DFT results

r2SCAN run on As32 Ca1 Fe15(11-1) (space group C2/m, monoclinic) finished: surface energy = 0.8 J/m^2
PBEsol run on Ti2GeO2 (space group C2/m) finished: ρ_calc = 5.51 g/cm3, DOS(E_F) = 0.45 per eV per atom
r2SCAN run on In1 Sc2 (space group P63/mmc, hexagonal) (remark: the magnetic order is undecided) finished: largest atomic magnetic moment = 0.42 μ_B, magnetization = 0.16 T, magnitude of the spin polarization at the Fermi level = 81 %, energy by which FM order is favored over the best competing order = 1 meV per magnetic atom
r2SCAN+rVV10 run on PdGeAs2 (space group P21/c) finished: ρ_calc = 6.92 g/cm3, energy relative to competing phases = 35 meV atom⁻¹, cohesive energy (E_coh) = 3.89 eV/atom, DOS(E_F) = 0.17 per eV per atom
r2SCAN+rVV10 run on F8 Hf1 Si1 (space group Cccm, orthorhombic) finished: ρ_calc = 4.70 g/cm3, cohesive energy (E_coh) = 5.56 eV/atom
r2SCAN run on Al5 Co4 Pd6 Sc3 Zr2 (space group I-4m2, tetragonal) finished: bulk modulus = 142 GPa
r2SCANh run on Al1 Ca2 O6 V1 (space group Cc, monoclinic) finished: formation energy = -3.1 eV/atom
r2SCAN run on Ge2 Ir1 La2 (space group I41/amd, tetragonal) finished: magnetic moment = 0.0 μB/atom
r2SCAN+rVV10 run on Zn3O2Se (space group P21) finished: magnetic moment = 0.0 μB/atom
HSE06 run on Ag2 O1 (space group Fd-3m, cubic) finished: calculated lowest direct bandgap = 2.15 eV, ρ_calc = 3.56 g/cm3, energy relative to competing phases = 91 meV atom⁻¹ [experiment: Ag2 O1 (Pn-3m): band gap 1.2 eV (approximate value); Ag2 O1 (cubic, Pn-3m): density 7.22 g/cm³ (298 K)]
PBEsol+DMFT at 600 K with a fixed double counting, paramagnetic run on Co1 Cu2 Ni2 (space group R-3m, rhombohedral), double counting: fixed, bands: pbesol, kelvin: 600 finished: band gap of the paramagnetic state from DMFT = 0.0 eV, DMFT mass renormalization = 2.17, Sommerfeld coefficient γ per formula unit from DMFT = 47.3 mJ/(mol K²), max. long-lived local moment m_z (DMFT, PM phase) = 0.97 μ_B, largest instantaneous local magnetic moment along one axis from DMFT = 1.66 μ_B
r2SCAN+rVV10 run on O7 Sb1 V1 Zr1 (space group P42/mmc, tetragonal) finished: magnetic moment = 0.0 μB/atom
HSE06 run on Ir1 O4 Sr1 (space group P21/c, monoclinic) finished: calculated lowest direct bandgap = 2.07 eV
r2SCAN+U+rVV10 run on Al1 Bi1 Ni2 O6 (space group P-1, triclinic) finished: atomic volume = 11 Å3/atom
r2SCAN+U run on Ni1 O4 Sr3 (space group I-43m, cubic) finished: ρ_calc = 5.30 g/cm3, energy relative to competing phases = 151 meV atom⁻¹
r2SCAN run on AlPON2 (space group C2/c) finished: atomic volume = 9 Å3/atom